Simulation summary

Within DFT-HSE06, a neutral Ge-on-Si antisite (Ge_Si) in Ru2LaGeSi in I4mm (25-atom supercell, elemental reference states) (remark: doubtful: it includes the strain energy of another functional's geometry) is found to have a formation energy of 0.53 eV.